Formula & Space group & Case & Functional & Remark & Result \\
\hline
LiCa2PSe & P4/mmm & -3% biaxial strain in the (001) plane & evGW0@r2SCAN & - & calculated lowest direct band-gap energy E_dir 2.821 eV \\
MnCuPt₈ & P4/m & - & LAK & not the ground state & magnetic moment 0.75 Bohr magnetons per atom \\
HfZrCo₂Zn & Imm2 & [010] axis strained uniaxially by +1.5% & r2SCAN meta-GGA & - & lowest Γ-point phonon frequency excluding acoustic modes (imaginary reported as negative) 126.3 cm⁻¹ \\
In2Al4P5As & P3m1 & - & SevenNet-0 (machine-learned potential) & - & V/N 23.0 A^3/atom \\